ZrAg (space group R-3m), neutral Zr vacancy, 32-atom cell
functional: DFT-PBEsol
DOS within ~0.4 eV of EF: 0.888 states/eV per atom

mohite (dicopper tin trisulfide), (010)-oriented surface, 11.4-Å-thick slab
functional: DFT (LDA)
conduction band minimum below the vacuum level: 5.0 eV